{"compound": "SrCa3Co2Ag2N2", "space_group": "Fmmm", "method": "HSE06 hybrid DFT", "remark": "doubtful", "density of states within about 0.2 eV of the Fermi level [states/eV per atom]": 0.413}
{"compound": "ZrIrCo4", "space_group": "F-43m", "system": "ε_[001] = +1%, uniaxial", "method": "OFR2", "density of states within about 0.2 eV of the Fermi level [states/eV per atom]": 1.142, "spin polarisation near the Fermi level [%]": -60.81, "largest spin moment on one atom [μB]": 1.535}
{"compound": "NpPt2Ge2", "space_group": "I4/mmm", "method": "optB86b-vdW", "remark": "not the ground state", "density of states within about 0.2 eV of the Fermi level [states/eV per atom]": 1.577, "spin polarisation near the Fermi level [%]": 45.24, "largest spin moment on one atom [μB]": 3.694}
{"compound": "CoPd2Zn", "space_group": "P4mm", "system": "(001) in-plane biaxial strain of +0.75%", "method": "MVS", "density of states within about 0.2 eV of the Fermi level [states/eV per atom]": 0.639, "mean Fermi velocity [10⁵ m/s]": 3.494, "spin polarisation near the Fermi level [%]": -50.13, "largest spin moment on one atom [μB]": 1.943}
{"compound": "CaCuO2", "space_group": "P21/m", "system": "at 2 GPa", "method": "r2SCAN+D3(BJ)", "density of states within about 0.2 eV of the Fermi level [states/eV per atom]": 0.228}
{"compound": "CsRbIrCl4Br2", "space_group": "I-4m2", "system": "(001) in-plane biaxial strain of +1.2%", "method": "optB88-vdW", "remark": "doubtful: the smearing may have much effect on the result", "density of states within about 0.2 eV of the Fermi level [states/eV per atom]": 1.152, "largest spin moment on one atom [μB]": 0.000}
{"compound": "Ta3Mo2Rh", "space_group": "P4/mmm", "method": "r2SCAN meta-GGA", "density of states within about 0.2 eV of the Fermi level [states/eV per atom]": 0.615}
{"compound": "CePt", "space_group": "Cmcm", "system": "ε_[100] = +2.4%, uniaxial", "method": "GGA-PBEsol", "density of states within about 0.2 eV of the Fermi level [states/eV per atom]": 3.200, "mean Fermi velocity [10⁵ m/s]": 1.233, "spin polarisation near the Fermi level [%]": 49.45, "largest spin moment on one atom [μB]": 0.367, "energy relative to the unstrained cell [meV/atom]": 2.705, "uniaxial stress, positive in tension [GPa]": 1.512}
{"compound": "AgCo7", "space_group": "P-6m2", "method": "HISS", "density of states within about 0.2 eV of the Fermi level [states/eV per atom]": 0.261, "spin polarisation near the Fermi level [%]": -25.53, "largest spin moment on one atom [μB]": 2.189}
{"compound": "Co2Ni2Cu3", "space_group": "Imm2", "system": "at a pressure of 8 GPa", "method": "HISS", "density of states within about 0.2 eV of the Fermi level [states/eV per atom]": 0.281, "spin polarisation near the Fermi level [%]": -28.02, "largest spin moment on one atom [μB]": 2.238}
{"compound": "MnCoIn", "space_group": "I4mm", "method": "DFT-LDA", "density of states within about 0.2 eV of the Fermi level [states/eV per atom]": 1.065, "mean Fermi velocity [10⁵ m/s]": 2.103, "spin polarisation near the Fermi level [%]": -35.91, "largest spin moment on one atom [μB]": 2.732, "magnetocrystalline anisotropy (positive for an easy axis) [meV/atom]": 0.130, "magnetocrystalline anisotropy per volume (positive for an easy axis) [MJ/m³]": 1.528}
{"compound": "Hf2VC2N", "space_group": "Imm2", "method": "r2SCAN meta-GGA", "density of states within about 0.2 eV of the Fermi level [states/eV per atom]": 0.393}